Simulation summary

r2SCAN gives the (0001) surface plane of 2H-LiNbS2 a surface formation energy of 0.67 J m⁻².
r2SCAN gives the (010) surface plane of brownmillerite-type Sr2In2O5 (remark: may be polar) a surface formation energy of 1.63 J m⁻².
r2SCAN+rVV10 gives the (11-23) surface plane of Hf2AuAl3 (R-3m, #166) a surface formation energy of 2.11 J m⁻².
r2SCAN+rVV10 gives the (102) surface plane of Cu2InGaTe4 (I-4, #82) a surface formation energy of 0.52 J m⁻².
r2SCAN gives the (0001) surface plane of Li3MgAu2 (P-3m1, #164) a surface formation energy of 0.63 J m⁻².
r2SCAN predicts that the (001) surface plane of Co8Pt3 (C2/m, #12) has a surface formation energy of 2.06 J m⁻².
r2SCAN predicts that the (111) surface plane of B2 MnHg (remark: perhaps lowered by a distortion) has a surface formation energy of 0.98 J m⁻².
r2SCAN gives the (010) surface plane of cryolite-type Na3GaF6 a surface formation energy of 0.56 J m⁻².
r2SCAN gives the (101) surface plane of Zr4CN (I41md, #109) a surface formation energy of 2.05 J m⁻².
r2SCAN predicts that the (21-30) surface plane of HfZr (P-6m2, #187) has a surface formation energy of 2.12 J m⁻².
r2SCAN+rVV10 predicts that the (001) surface plane of SrPdPtAs2 (P21/c, #14) has a surface formation energy of 0.88 J m⁻².
r2SCAN predicts that the (10-10) surface of BiAlTeO6 (P312) has a surface formation energy of 1.06 J m⁻².